According to GGA-PBEsol, Ti5GaInSb7 (No. 160) has a density of states within about 0.4 eV of the Fermi level of 0.861 states/eV per atom, a spin polarisation near the Fermi level of -5.03 % and a largest spin moment on one atom of 0.828 μB.
According to GGA-PBEsol, Mn4FePtNi4 (P4mm) has an energy of formation of 0.04 eV per atom.
According to r2SCAN+D4, C2H8N4O3 (No. 14) (under 2 GPa) (remark: doubtful) has a mean electron mass of 2.18 electron masses.
At the rev-vdW-DF2 level, TiHf2Se6 (No. 12) (under uniaxial strain of +1% in the [010] direction, other dimensions fixed) shows a density of states within about 0.2 eV of the Fermi level of 0.149 states/eV per atom, an energy relative to the unstrained cell of 0.657 meV/atom and a uniaxial stress, positive in tension of 1.072 GPa.
According to r²SCAN, Sn4LiPt3Sr2 (No. 115) has an energy of formation of -0.80 eV per atom.
At the mBJ level, CdAgCsTe2 (No. 119) shows a theoretical band gap of 1.79 eV.
At the r²SCAN level, W2VSi6 (No. 71) (+0.8% strain applied along the [100] axis) shows a lattice constant a of 3.214 Å, a lattice constant b of 7.780 Å, a lattice constant c of 9.501 Å, a density of 8.207 g/cm³, a mean distance to the nearest neighbour of 2.563 Å and a shortest distance from V to its first shell of neighbours of 2.568 Å.
At the PET-OMat-S (machine-learned potential) level, IrNi3Cu2 (P-3m1) (remark: without LO-TO splitting) shows a top optical phonon of 263 cm⁻¹.
According to HSE, Zn4SiGeO8 (No. 12) has a volume of 10.2 Å³ per atom.
According to HSE, TaFeNi2O6 (No. 146) has a net moment of 0.50 μB per atom.
At the PET-OMat-S (machine-learned potential) level, CuRuP (No. 216) shows a bulk modulus of 191 GPa.
At the AM05 level, CoMn7 (No. 166) shows a density of states within about 0.2 eV of the Fermi level of 1.468 states/eV per atom, a spin polarisation near the Fermi level of 67.94 % and a largest spin moment on one atom of 2.186 μB.
At the HSE level, Co6Nb7 (No. 166) shows a theoretical band gap of 0.00 eV.
According to PET-OMat-S (machine-learned potential), PtFe7 (No. 47) has a volume of 12.3 Å³ per atom.
According to r²SCAN, Cu3In2Sb (Amm2) has a density of states within about 0.2 eV of the Fermi level of 0.331 states/eV per atom.
According to MS-B86bl, Fe4IrGa5 (P4/mmm) has a density of states within about 0.2 eV of the Fermi level of 0.653 states/eV per atom, a spin polarisation near the Fermi level of -54.26 % and a largest spin moment on one atom of 1.073 μB.